Ba2NiRhO6 (Fm-3m)
functional: r2SCAN+U
slope of E$_g$ versus pressure: 12.0 meV/GPa
theoretical bandgap volume deformation potential α$_V$: -1.67 eV
theoretical direct-gap volume deformation potential a$_V$: -2.18 eV
d(log moment)/d(log volume): 0.10
bulk modulus B: 139 GPa